{"compound": "amorphous TiO2 with 4.1 OH per nm²", "system": "tetrakis(dimethylamido)hafnium adsorbed on a full inhibitor layer of acetylacetone (enol) (bound by Hacac + OH* → C5H7O2* + H2O; 2.0 per nm²), 1.46 nm² cell", "method": "transition-state theory on r2SCAN+rVV10", "remark": "not checked against measurements; one patch of a glass that a learned potential made; with estimated vibrations", "Arrhenius activation energy of molecular desorption (250 °C) [eV]": 1.19, "log10 of the prefactor of molecular desorption in s⁻¹ (250 °C)": 23.9, "log10 of the rate constant of molecular desorption in s⁻¹ (150 °C)": 9.7, "log10 of the rate constant of molecular desorption in s⁻¹ (250 °C)": 12.5}
{"compound": "hydroxylated monoclinic ZrO2(-111), with 4.5 bridging OH per nm²", "system": "MoO2Cl2 adsorbed on a full inhibitor layer of trimethoxy(propyl)silane (bound by Si(nPr)(OMe)3 + H* → SiC5H13O2* + CH4O; 2.3 per nm²), less one molecule per cell,, 1.33 nm² cell", "method": "transition-state theory on HSE06-D3(BJ)//r2SCAN+rVV10", "remark": "not checked against measurements; with estimated vibrations", "Arrhenius activation energy of molecular desorption (400 °C) [eV]": 2.62, "log10 of the rate constant of molecular desorption in s⁻¹ (250 °C)": -6.6, "log10 of the rate constant of molecular desorption in s⁻¹ (400 °C)": -1.0, "log10 of the rate constant of molecular desorption in s⁻¹ (550 °C)": 2.6}
{"compound": "bare NiAl(110)", "system": "Mo(CO)6 adsorbed, 0.92 nm² cell", "method": "transition-state theory on r2SCAN+rVV10", "remark": "not checked against measurements", "Arrhenius activation energy of molecular desorption (250 °C) [eV]": 0.87, "log10 of the prefactor of molecular desorption in s⁻¹ (250 °C)": 19.3, "log10 of the rate constant of molecular desorption in s⁻¹ (150 °C)": 8.9, "log10 of the rate constant of molecular desorption in s⁻¹ (250 °C)": 10.9, "log10 of the rate constant of molecular desorption in s⁻¹ (350 °C)": 12.2, "log10 of the rate constant of molecular desorption in s⁻¹ (450 °C)": 13.2}
{"compound": "model native oxide of Mo: a-MoO3, 4.1 OH nm⁻²", "system": "MoO2Cl2 adsorbed on a full inhibitor layer of butanethiol (bound by BuSH + OH* → C4H9S* + H2O; 4.1 per nm²), surface cell area 1.46 nm²", "method": "transition-state theory on r2SCAN+rVV10", "remark": "not checked against measurements; one patch of a glass that a learned potential made; with estimated vibrations", "Arrhenius activation energy of molecular desorption (400 °C) [eV]": 0.46, "log10 of the prefactor of molecular desorption in s⁻¹ (400 °C)": 16.4, "log10 of the rate constant of molecular desorption in s⁻¹ (250 °C)": 11.9, "log10 of the rate constant of molecular desorption in s⁻¹ (400 °C)": 13.0}